DFT results

Formula & Space group & System & Theory & Remark & Surface energy [J/m²] \\
\hline
monoclinic AuCu2NiSn2 (100) & C2/m & 19.5 Å thick & DFT-PBEsol & - & 0.94 \\
trigonal GePbC (11-20) & P-3m1 & 5.8 Å thick & DFT (LDA) & doubtful: it includes the strain energy of another functional's geometry & 0.96 \\
tetragonal Ca4Mg5Sc (110) & P4/mmm & 8.0 Å thick & MACE-MPA-0 (machine-learned potential) & - & 0.57 \\
trigonal Cs2FeF6 (11-20) & P-3m1 & 6.1 Å thick & PET-OMat-S (machine-learned potential) & - & 0.22 \\
NbWMo4 & Cmm2 & (100) surface, 7.9 Å film & DFT-HSE06 & doubtful: it includes the strain energy of another functional's geometry & 3.64 \\
L21 TiPd2In (110) & - & 9.0 Å thick & HISS+SOC & doubtful: it includes the strain energy of another functional's geometry & 1.48 \\
PdNiGe & P-62m & (10-10) surface, 10.8 Å film & MACE-MPA-0 (machine-learned potential) & - & 1.36 \\
MnPt2Al & P4/mmm & (110) surface, 12.1 Å film & DFT (LDA) & not the ground state; doubtful: it includes the strain energy of another functional's geometry & 2.15 \\
rhombohedral Ir2CoPt (11-20) & R3m & 4.0 Å thick & DFT-r2SCAN & - & 2.58 \\
TaPt4 & I4/m & (110) surface, 13.3 Å film & DFT-PBEsol & - & 2.43 \\
monoclinic Mg8Rh2Au (001) & C2/m & 18.5 Å thick & DFT-HSE06 & doubtful: it includes the strain energy of another functional's geometry & 1.43 \\
tetragonal Co2AlSi (110) & P4/mmm & 11.4 Å thick & DFT-PBEsol & - & 2.10 \\
rhombohedral SrHfP2 (11-20) & R3m & 11.5 Å thick & HISS & doubtful: it includes the strain energy of another functional's geometry & 0.99 \\
orthorhombic CoGa2 (001) & Cmcm & 12.1 Å thick & DFT-HSE06 & doubtful: it includes the strain energy of another functional's geometry & 1.46 \\
triclinic Ta3W2Mo2 (001) & P-1 & 11.9 Å thick & TM & doubtful: it includes the strain energy of another functional's geometry & 3.80 \\
TaNiB & Cmcm & (001) surface, 6.1 Å film & DFT-PBEsol & - & 3.48 \\
W3GeSi5 & I4mm & (110) surface, 4.6 Å film & DFT-r2SCAN & - & 2.24 \\
tetragonal Co3PdNi2 (101) & P4/mmm & 4.9 Å thick & HISS & doubtful: it includes the strain energy of another functional's geometry & 1.41 \\
rhombohedral BaMoF6 (11-20) & R-3m & 3.7 Å thick & DFT-PBEsol & - & 0.19 \\
D024 ZrPt3 & P63/mmc & (0001) surface, 11.5 Å film & r²SCAN+D3(BJ)+SOC & doubtful: it includes the strain energy of another functional's geometry & 2.52 \\
tetragonal Ni2Cu (001) & I41/amd & 10.5 Å thick & vdW-DF2 & doubtful: it includes the strain energy of another functional's geometry & 1.59 \\
orthorhombic MgSc3In (001) & Cmcm & 7.0 Å thick & vdW-DF-cx & doubtful: it includes the strain energy of another functional's geometry & 1.39 \\
hexagonal ScSe (11-20) & P-6m2 & 16.3 Å thick & PET-MAD-S 1.6 (machine-learned potential) & - & 1.08 \\
tetragonal Ta5W4Cu (110) & P4/mmm & 9.1 Å thick & EAM (force field) & - & 2.18 \\
Mg2Zn3S4Se & I-4m2 & (100) surface, 3.9 Å film & DFT-HSE06 & - & 0.40 \\
IrSbAs & P21/c & (010) surface, 9.5 Å film & SevenNet-0 (machine-learned potential) & - & 0.77 \\
Ca3Mg4La & P4/mmm & (110) surface, 13.8 Å film & DFT-HSE06 & doubtful: it includes the strain energy of another functional's geometry & 0.65 \\
orthorhombic In2S3 (100) & Imm2 & 11.8 Å thick & PBEsol+D3(BJ) & doubtful: it includes the strain energy of another functional's geometry & 0.59 \\
CaMgGe & Pnma & (100) surface, 18.5 Å film & r²SCAN+rVV10 & - & 1.01 \\
YTiIr2Al & I-4m2 & (100) surface, 4.0 Å film & r²SCAN+SOC & - & 1.77 \\
tetragonal ThCuPO (100) & P4/nmm & 7.7 Å thick & DFT-HSE06 & doubtful: it includes the strain energy of another functional's geometry & 1.48 \\
Ag3PTe4 & Pmn21 & (100) surface, 8.6 Å film & DFT-r2SCAN & - & 0.21 \\